DFT results

We ran DFT (LDA) on hcp Ru (P6_3/mmc, no. 194) ([1-100]–[0001] shear strain: +1.12%) and found that its density of states within about 0.2 eV of the Fermi level is 0.777 states/eV per atom, its mean Fermi velocity is 6.707 10⁵ m/s, its energy relative to the unstrained cell is 1.115 meV/atom and its shear stress is 2.428 GPa. We ran WC on rhombohedral ordered CdS0.6Se0.2Te0.2 (R3m, no. 160) (at 2 gigapascals) and found that its density of states within about 0.2 eV of the Fermi level is 0.140 states/eV per atom. When rhombohedral intermetallic Nb2Os3Co (R-3m, no. 166) is calculated with DFT-r2SCAN, the density of states within about 0.2 eV of the Fermi level is 0.955 states/eV per atom. When RbPrSe2 (R-3m) (at 0.5 GPa) is calculated with DFT-r2SCAN (remark: doubtful), the density of states within about 0.2 eV of the Fermi level is 0.800 states/eV per atom.